| Crystal | Symmetry | Case | Method | Remark | Result | experiment |
|---|---|---|---|---|---|---|
| TiRh₂Li | P4/mmm, tetragonal | same cell size and shape as TiRh₂Zn | PBEsol | - | density of electronic states g(E) within roughly 0.2 eV on either side of the Fermi level 0.437 states/eV per atom; ⟨v_F⟩ 5.428 10⁵ m/s; intraband plasma frequency ω_p (isotropic average) 5.349 eV; ω_p (basal plane) 5.303 eV; Drude plasma frequency for light polarized along c 5.438 eV; ⟨ρλ⟩ (orientational average) 10.65 10⁻¹⁶ Ω m² | - |
| V₅Ga | P2/m, monoclinic | - | HSE06 | - | mean atomic volume 13.3 Å^3/atom | - |
| Ag2Al5 | C2/m | - | PBEsol | without LO-TO splitting | highest-frequency Γ mode without LO–TO splitting 288 cm⁻¹ | - |
| WMn₂Ga | Fm-3m, cubic | - | HSE12 | - | lowest optical phonon frequency at Γ (imaginary shown as negative) 148.1 cm⁻¹ | - |
| Ta₃AlC₂ MAX phase | - | 8 GPa | r2SCAN | - | volume strain ε_V -3.117 % | - |
| Au₂SnS₃ | Cc, monoclinic | - | PBEsol | - | directional harmonic mean hole mass ⟨1/m_h*⟩⁻¹ 0.900 m_0; Hill shear modulus 9.45 GPa; E_VRH 25.40 GPa; Poisson's ratio (Hill) 0.343; aggregate compressional wave velocity V_P 2.315 km s⁻¹ | - |
| MgZn₃S₂Te₂ | R3m, rhombohedral | - | PET-OMAD-S+D3(BJ) (machine-learned potential) | without LO-TO splitting | highest-frequency Γ mode without LO–TO splitting 342 cm⁻¹ | - |
| LiYPtSi | F-43m | - | PET-OMat-S+D3(BJ) (machine-learned potential) | - | incompressibility 120 GPa | - |
| SrCa₃Ru₄P₄ | I4mm, tetragonal | - | optB88-vdW | - | mean atomic volume 21.5 Å^3/atom | - |
| Pt3TeSe5 | P3m1 | - | LDA | - | density of electronic states g(E) within roughly 0.2 eV on either side of the Fermi level 0.318 states/eV per atom | - |
| Zr3Sn | Pmmn | - | TM | - | density of electronic states g(E) within roughly 0.2 eV on either side of the Fermi level 0.824 states/eV per atom | - |
| CaAg₅Si | P4/mmm, tetragonal | same cell size and shape as CaPd₅Si | PBEsol | - | resistivity ρ at 300 K 9.2 μΩ·cm | - |
| BaIrNiGa | R3m, rhombohedral | - | GAM | - | mean atomic volume 23.5 Å^3/atom | - |
| Si | C2/m | at 2 GPa | SCC-DFTB (tight binding) | - | calculated minimum direct band gap 1.294 eV | Si (diamond structure, Fd-3m) at ambient pressure: smallest direct gap 3.35 eV (at Gamma point) |
| ScTi5 | P-62m | on the lattice of ScHf5 | HSE06 | - | density of electronic states g(E) within roughly 0.2 eV on either side of the Fermi level 0.827 states/eV per atom | - |
| AgHg₂InS₄ | I-42m, tetragonal | +3% strain along [001], no Poisson relaxation | PET-MAD-S 1.6 (machine-learned potential) | - | lowest optical phonon frequency at Γ (imaginary shown as negative) 21.33 cm⁻¹ | - |
| Li2O | Fm-3m | - | HSE06@PBE | - | calculated VBM–CBM gap 6.66 eV | band gap 8.0 eV (single crystal) |
| Sr₂In₂Si₂PN₅ | P1, triclinic | - | r2SCAN | - | directional harmonic mean hole mass ⟨1/m_h*⟩⁻¹ 1.668 m_0 | - |
| RbBaSrTlI₆ | R3, rhombohedral | - | vdW-DF2 | - | mean atomic volume 54.4 Å^3/atom | - |
| GaInNAs | Pmn2₁, orthorhombic | ε_biax = -2% in the (001) plane | r2SCAN | - | largest Ga–ligand distance in the first coordination shell 1.932 Å; lattice strain perpendicular to the (001) planes 2.197 % | - |
| ScPtPd2 | P4/mmm | at 5 GPa | r2SCAN+SOC | - | mean atomic volume 15.3 Å^3/atom | - |
| Sc3SnO | Pm-3m | - | WC | - | density of electronic states g(E) within roughly 0.2 eV on either side of the Fermi level 0.990 states/eV per atom | - |
| Mg2ZnAs2 | P3m1 | -2.25% biaxial strain in the (0001) plane, other dimensions held | r2SCAN | - | nearest-neighbor distance averaged over all atoms 2.562 Å; shortest center-to-vertex distance in the Zn coordination polyhedron 2.494 Å; largest Zn–ligand distance in the first coordination shell 2.919 Å | - |
| Mo6AgNi | Pm-3 | - | r2SCAN | - | ρ_calc 10.20 g/cm³; nearest-neighbor distance averaged over all atoms 2.480 Å; unit-cell edge length a 4.943 Å; average nearest-neighbor distance at the 12-coordinate Ag site 2.783 Å | - |